Calculated properties

When the cell's unreacted N-H bonds (10, held in place) around the step N-H* + Hf(NEtMe)4 → N-Hf(NEtMe)3* + HNEtMe on (101) surface of α-cristobalite SiO2 with 4.9 NH2 groups per nm² (1.6 nm² surface cell) is calculated with PBEsol Born charges (remark: not checked against measurements; one of several forms of this termination; the product may have lower forms; rough, from few k-points), the ΣI_IR of their stretches (after the step, E ∥ surface normal) is 40 km/mol. When the cell's unreacted Si-H bonds (9, held in place) around the step GeH3* → GeH* + H2(g) (at two bonded surface atoms (Ge-GeH3 and Ge-H)) on otherwise H-passivated (110) surface of Si (1.3 nm² surface cell) is calculated with PBEsol Born charges (remark: not checked against measurements; the product may have lower forms; rough, from few k-points), the ΣI_IR of their stretches (after the step, E ∥ surface normal) is 46 km/mol. We ran PBEsol Born charges on the cell's unreacted Si-H bonds (14, held in place) around the step Cl* + H* → HCl(g) (with both atoms from the first of two neighbouring top atoms that aren't dimerised (SiH-Cl and SiH-H); each site atom also has an outer H) on otherwise H-covered Ge(001)-2×1, with its top layer of Si (2.6 nm² surface cell) (remark: not checked against measurements; rough, from few k-points) and found that its sum of the infrared intensities of their stretching vibrations before the step, for light polarized along the surface normal is 201 km/mol.